At the r²SCAN+rVV10 level, the reaction CH3* + H* → CH4(g) (recombinative desorption) at two top atoms that face each other across a trough (Ge-CH3 and Ge-H) on hydrogen-passivated germanium (110) surface outside the reaction site (1.36 nm² surface cell) shows a zero-point correction to the activation barrier, from the start of the path of -0.06 eV.

According to PBEsol ΔSCF on r²SCAN+rVV10 geometries, an F atom (bonded to W, and to Zr of the surface; one of 3 alike) of intact adsorbed WF6 on hydroxylated monoclinic ZrO2(-111) surface (4.5 bridging OH/nm²) (surface coverage 0.75 nm⁻²) (remark: not checked against measurements; a bond of the surface opens) has a F 1s core-electron binding energy shift (ΔCEBE) relative to F bound to W in an isolated WF6 molecule of -3.58 eV.

At the HISS level, an H interstitial near where pseudomorphic Al0.5Ga0.5N meets the (0001) face of GaN (0.1 Å into the Al0.5Ga0.5N from interface 2, the N face, (000-1), of GaN against Al0.5Ga0.5N, bonded to 1 Ga + 1 N at charge +1, bonded to 2 Al + 1 Ga at charge -1) (remark: one site in one model; the same calculation in HSE06 missed its lab check) shows an E_t − E_v (+1/-1), GaN of 3.13 eV.

According to rev-vdW-DF2, Mo(N(CH3)2)4 adsorbed on Mo(321) pre-covered by 16.2 B atoms nm⁻² (surface cell area 1.67 nm²) (remark: this method missed its lab check on clean surfaces; includes a transfer of charge that depends on the cell, and is probably overstated) has an adsorption energy E_ads (negative = bound) of -1.57 eV.

At the r²SCAN ΔSCF on r²SCAN+rVV10 geometries level, an O atom (in Cl2MoO2; bonded to Mo) of reacted MoO2Cl2 (turned into Cl2FMoO2 (with F from the slab, on F and Ga)) on GaN(10-10), with one F on each top Ga and one H on each top N (surface coverage 1.01 nm⁻²) (remark: not checked against measurements; other products may be lower) shows an O 1s core-electron binding energy shift (ΔCEBE) relative to O bound to Mo in an isolated MoO2Cl2 molecule of -0.82 eV, an initial-state component of the O 1s binding energy shift with respect to O bound to Mo in gaseous MoO2Cl2 of 0.60 eV and a final-state relaxation contribution to the O 1s chemical shift from oxygen bonded to molybdenum in the free MoO2Cl2 molecule of -1.42 eV.

At the LAK on r²SCAN geometries level, a Ga atom (bonded to 4 O; 3.40 Å from the defect) at an O vacancy with one H 2.6 Å away (charge -1; as H on metal; the missing O was bonded to 1 In and 2 Ga; the metals nearest to the vacant site are Ga at 1.4 Å, In at 1.9 Å, Ga at 2.1 Å, Zn at 3.1 Å and Ga at 3.4 Å) in amorphous In-Ga-Zn oxide (In:Ga:Zn = 1:4:1) (remark: such values missed their lab check; a learned potential made the glass; metals trap two of the electrons, and in HSE06 such forms are almost never as stable as charge +1) shows a ⁷¹Ga quadrupolar coupling constant C_Q of 22.8 MHz.

According to hybrid DFT (HSE06), Sr substituting for Al (Sr(Al)) in wurtzite aluminium nitride (μ_tot(q = +2) = 3 μB, μ_tot(q = +1) = 2 μB, q = +1 in a metastable atomic configuration) (remark: the spin is unsure; such values missed their lab check) has a FWHM at 0 K of the luminescence from electron capture by a centre of charge +2 of 0.37 eV.

At the harmonic transition-state theory on RPBE//rev-vdW-DF2 level, dissociation of adsorbed Pt(cyclo[CCHCHCHCH]) into Pt* and cyclo[CCHCHCHCH]* on Pt(111) (remark: an adsorbate's ring lies on the surface, and has nearly left its metal; the saddle has no imaginary mode on a rigid slab) shows a decadic logarithm of the forward rate coefficient in s⁻¹ at 200 °C of 4.2, a decadic logarithm of the forward rate coefficient in s⁻¹ at 300 °C of 5.8 and a decadic logarithm of the forward rate coefficient in s⁻¹ at 400 °C of 6.9.

According to hybrid DFT (HSE06), Cl-doped amorphous In-Zn-O (one Cl_O, In:Zn = 1:5) (4-fold O site, pre-defect distances 1.98/2.01 Å to Zn and 2.16/2.23 Å to In) (remark: a learned potential made the glass; not checked against measurements; one site in one model; may include the glass's own relaxation) has a Fermi level, counted upwards from the conduction band minimum, at which the ion takes two electrons and parts into a neutral O vacancy and a distant ion (charge +1) of 0.90 eV.

According to HSE06 ΔSCF on r²SCAN geometries, an In atom (neighbours O at 2.02, 2.07, 2.18, 2.22, 2.30 and 2.50 Å; nearest metal In at 3.00 Å) in amorphous In-Ga-Zn oxide (In:Ga:Zn = 3:2:1) (defect-free, quenched sample 5) (remark: not checked against measurements; a learned potential made the glass) has an In 3d core-level shift (CLS) from the mean In binding energy in the pristine film of -0.10 eV.

At the harmonic transition-state theory on rev-vdW-DF2 level, the surface reaction SiCl4_ad → SiCl3_ad + Cl_ad on Si-terminated WSi2(112) (tetragonal phase) in the presence of 6.4 coadsorbed Br per nm² (surface cell area 1.24 nm²) (remark: this method missed its lab check on clean surfaces' barriers; the surface itself rearranges; the layer rearranges into a lower form than its reference; the layer has a lower arrangement that the search missed; counts from the reactant's rearranged layer; the top may be too high, as its layer is in a higher form than the reactant's; may be too fast, as any rise to the separated fragments isn't counted) shows a decadic logarithm of the forward rate coefficient in s⁻¹ at 200 °C of -7.3, a decadic logarithm of the forward rate coefficient in s⁻¹ at 300 °C of -4.0 and a decadic logarithm of the forward rate coefficient in s⁻¹ at 400 °C of -1.6.

According to PBEsol on HSE06 geometries, a complex of B substituting for Si and Ge substituting for Si (B(Si)–Ge(Si)) in beta-trisilicon tetranitride (P63/m) (charge 0, spin 1/2, about Cs symmetry, nucleus: Si with 4 N at 1.72 to 1.74 Å, 3.5 Å from the atom with the most spin, mean of 2 alike) (remark: the isotropic part lacks core polarization) has a ²⁹Si isotropic hyperfine coupling constant of 3.52 MHz and a silicon-29 dipolar hyperfine coupling constant (A∥ − A_iso)/2 of -0.33 MHz.

At the r²SCAN+rVV10 level, one NO molecule in amorphous SiO2 network averaging 1/6 OH group per Si atom (model stoichiometry Si36O75H6) (at one cell's bottleneck, in a ring of 6 Si and 6 O atoms, centred 1.96 Å from the nearest atom of the undisturbed glass, closest contact N to O 2.40 Å, at the transition state) (remark: the glass is a bond-switching model; the search can miss sites where the gas takes an electron or reacts) shows an atoms-in-molecules (AIM) net molecular charge of -0.07 e, a molecular spin moment ratio μ_mol/μ_free of 0.96, an intramolecular bond distance of 1.169 angstrom, a maximum displacement d_max of any glass atom of 0.61 angstrom and a strain energy E_strain of the host glass of 0.36 eV.

According to DFT (r2SCAN), a complex of Nb substituting for Hf and Si substituting for Hf (Nb(Hf)–Si(Hf)) in monoclinic hafnium dioxide (P21/c) (μ_tot(q = -1) = 2 μB, μ_tot(q = -2) = 1 μB, q = -2 in a metastable atomic configuration) (remark: such values missed their lab check) has a reorganization energy in charge state -1, from the optimized geometry of charge state -2 of 0.75 eV, an electron–phonon coupling strength (Huang–Rhys factor) in charge state -1, from the geometry of charge state -2 of 20, a 1D effective phonon energy ħΩ, charge -1, -1/-2 CCD of 29 meV and a 1D effective phonon energy ħΩ, charge -2, -1/-2 CCD of 25 meV.

According to rev-vdW-DF2, AlFI/D0_23-ZrAl3(110) (Al-terminated) has a smallest bond length between Al of the adsorbate and Zr of the surface of 2.72 angstrom, a shortest Al(adsorbate)–Al(surface) bond length of 2.80 angstrom, a smallest bond length between F of the adsorbate and Al of the surface of 1.93 angstrom, an adsorbate Al–F bond length of 1.83 angstrom and an adsorbate Al–I bond length of 2.53 angstrom.

At the HISS level, an O vacancy with added F near the interface of amorphous HfO2 on amorphous Al2O3 (0.9 Å into the amorphous Al2O3 from interface 1) (remark: one site in one model; shallow levels aren't counted) shows a charge state stable throughout the band gap of amorphous HfO2 of 1 e.